DFT results

MACE-MPA-0 (machine-learned potential) predicts that the (110) facet of RhSn2 in #225 (11.2 Å film) has a surface energy per unit area of 0.79 J/m^2.
DFT (PBEsol) predicts that the (010) facet of CrHfSi in #62 (3.4 Å film) has a surface energy per unit area of 2.55 J/m^2.
SevenNet-l3i5 (machine-learned potential) gives the (100) facet of Mn4Si2Y in #65 (9.6 Å film) a surface energy per unit area of 1.93 J/m^2.
HSE06 hybrid DFT gives the (311) surface of W in Pm-3n (5.9 Å film) (remark: doubtful: it includes the strain energy of another functional's geometry) a surface energy per unit area of 4.03 J/m^2. Experiment gives W (bcc, Im-3m) a mean surface energy of 2.8 J/m².
r2SCAN meta-GGA gives the (100) facet of AsCuIn2S2 in #119 (4.1 Å film) a surface energy per unit area of 0.42 J/m^2.
optB88-vdW predicts that the (10-10) facet of Al2Co3Mo3 in #155 (8.0 Å film) (remark: doubtful: it includes the strain energy of another functional's geometry) has a surface energy per unit area of 2.36 J/m^2.
EAM (force field) gives the (11-20) surface of TiCuAl2 in R-3m (5.6 Å film) a surface energy per unit area of 1.32 J/m^2.
HISS gives the (100) surface of Na3TaS4 in I-42m (9.2 Å film) (remark: doubtful: it includes the strain energy of another functional's geometry) a surface energy per unit area of 0.41 J/m^2.